Simulation summary

Task: estimate the M06-HF result for orthorhombic NiSiS in Pca21.
Answer: computed electronic band gap 5.32 eV